First-principles data

With GGA-PBEsol, we obtain for a substitutional Lu impurity at the Hf site in tetragonal SrHfO3 (1 in 6) a ΔE_sub of 3.06 eV.
Calculations on Se substituting for P in AlP in P42/mnm (1 in 32) with WC (remark: doubtful: it includes the strain energy of another functional's geometry) yield a ΔE_sub of 0.53 eV.
With r2SCAN+D3(BJ)-ATM, we obtain for a substitutional Ge impurity at the In site (site 2 of 4) in HgIn4P4S in R3m (1 in 16) a ΔE_sub of 1.44 eV.
With HSE, we obtain for B substituting for N (next to 5 Sc and 1 Ti) in Sc2TiN3 in I4/mmm (1 in 15) a ΔE_sub of 4.41 eV.
With GGA-PBEsol, we obtain for Lu substituting for Ba in Na3Ba3SbBi2 in P31m (1 in 9) a ΔE_sub of 1.65 eV.
Calculations on a substitutional Co impurity at the Pt site in Pt4Cu3Al in C2/m (1 in 16) with r²SCAN yield a ΔE_sub of 0.93 eV.
With OFR2, we obtain for a substitutional Re impurity at the Mn site in K2MnCl4Br2 in I4/mmm (1 in 4) (remark: doubtful: it includes the strain energy of another functional's geometry) a ΔE_sub of 1.64 eV.
With r²SCAN, we obtain for a substitutional Al impurity at the Si site (site 4 of 5) in SnSi9 in Cm (1 in 45) (remark: doubtful) a ΔE_sub of 0.59 eV.
With r²SCAN, we obtain for a substitutional Se impurity at the I site (2-fold site) in Cd3SbClI2 in Pm (1 in 8) (remark: doubtful) a ΔE_sub of 1.22 eV.
Calculations on a substitutional Sn impurity at the Hf site in HfB2 in P-3m1 (1 in 18) with r²SCAN yield a ΔE_sub of 7.41 eV.
Calculations on Mn substituting for Cd in CdAs2 in I4122 (1 in 16) with HSE (remark: doubtful: it includes the strain energy of another functional's geometry) yield a ΔE_sub of -0.20 eV.
Calculations on a substitutional S impurity at the Se site in Ba4BiSe2 in I41/amd (1 in 8) with r2SCAN+SOC (remark: doubtful: it includes the strain energy of another functional's geometry) yield a ΔE_sub of -0.08 eV.
With r²SCAN, we obtain for In substituting for Sn in SrSnGe in P3m1 (1 in 9) (remark: doubtful) a ΔE_sub of -0.12 eV.
Calculations on a substitutional Bi impurity at the Se site (site 5 of 8) in Ga3AlSe4 in P3m1 (1 in 24) with OFR2 (remark: doubtful: it includes the strain energy of another functional's geometry) yield a ΔE_sub of 2.38 eV.
With PET-OMAD-S (machine-learned potential), we obtain for Ir substituting for Pt (next to 8 Cu and 4 Mo) in Mo3Pt2Cu3 in P-4m2 (1 in 8) a ΔE_sub of 0.39 eV.
With GGA-PBEsol, we obtain for a substitutional O impurity at the N site (site 2 of 4) in HfZr4CN4 in I4mm (1 in 20) a ΔE_sub of -1.58 eV.